DFT results

compound  space group  system  method  remark  result
α-quartz silicon dioxide  -  Ge–Cu complex (Ge_{Si}–Cu_{i}), charge 0, spin 1/2, about C1 symmetry, nucleus: O with 1 Si at 1.61 Å, 1 Cu at 1.93 Å and 1 Ge at 2.09 Å, 1.93 Å from the atom with the most spin  HSE06  this charge is never the stable one  isotropic ¹⁷O hyperfine coupling a -179 MHz; axial ¹⁷O hyperfine coupling b (A∥ = a + 2b) -31.2 MHz; quadrupole coupling eQVzz/h of ¹⁷O -3.06 MHz; field-gradient asymmetry η 0.80; net spin on the atom (in its Voronoi cell) 0.190 electrons; net s spin on the atom (in its PAW sphere) 0.020 electrons
o-hafnium dioxide  Pca21  Ti–Zr complex (TiHf–ZrHf), charge -1, spin 1/2, about C1 symmetry, nucleus: Zr with 7 O at 2.04 to 2.30 Å, part of the defect, 3.73 Å from the atom with the most spin  r2SCAN on HSE06 geometries  the electron may be partly the host's own  net spin on the atom (in its Voronoi cell) 0.010 electrons